DFT results

| compound | symmetry | theory | semilocal ionisation energy [eV] | semilocal electron affinity [eV] |
|---|---|---|---|---|
| orthorhombic CsYMgTe3 (010) | Cmcm | r2SCAN+rVV10 | 3.06 | 1.04 |